crystal, symmetry, experimental value, theory, result
trigonal Hf3 Pt4 S14, "P-3, No. 147", -, r²SCAN+rVV10, mass density 6.38 g/cm3; crystal binding energy relative to isolated atoms 5.16 eV/atom
NiAgAl2, Fm-3m, -, r²SCAN, mass density 6.62 g/cm3; crystal binding energy relative to isolated atoms 3.93 eV/atom; density of states at the Fermi energy 0.227 per eV per atom
Ti2CN, P4/mmm, -, r²SCAN, mass density 5.17 g/cm3; signed distance to the hull of all other phases (positive above) 6 meV atom⁻¹; crystal binding energy relative to isolated atoms 6.94 eV/atom; density of states at the Fermi energy 0.31 per eV per atom
monoclinic Al10 Li5 N20 Nb3 V2, "P2_1, No. 4", -, r²SCAN, mass density 3.62 g/cm3
tetragonal Hf1 Mo5 Ta6, "P4/mmm, No. 123", -, PBEsol, mass density 14.34 g/cm3; density of states at the Fermi energy 0.85 per eV per atom
orthorhombic Al1 F5 Ge1, "P2_12_12_1, No. 19", -, r²SCAN, mass density 3.58 g/cm3; signed distance to the hull of all other phases (positive above) 39 meV atom⁻¹; crystal binding energy relative to isolated atoms 4.81 eV/atom
monoclinic Bi12 Br4 La1 Sr15, "P2, No. 3", -, r²SCAN+rVV10, mass density 6.08 g/cm3; signed distance to the hull of all other phases (positive above) 96 meV atom⁻¹; crystal binding energy relative to isolated atoms 3.45 eV/atom; density of states at the Fermi energy 0.23 per eV per atom
tetragonal Ag2 Hg1 S4 Sn1, "I-42m, No. 121", "Ag2 Hg1 S4 Sn1 (orthorhombic): density 5.774 g/cm³ (calculated from lattice parameters, X-ray)", r²SCAN+rVV10, mass density 5.66 g/cm3; signed distance to the hull of all other phases (positive above) 21 meV atom⁻¹; crystal binding energy relative to isolated atoms 3.15 eV/atom